r²SCAN+rVV10 gives Sn substituting for Bi in Pd3Bi2MnO8 (space group P-1) (1 in 4) (remark: doubtful: it includes the strain energy of another functional's geometry) an energy of substitution of 0.1 eV.
DFT-HSE06 gives tetragonal Ta5Mn4Rh(101) (space group No. 123) (11.8 Å film) a magnetic moment of 0.4 μ_B/atom.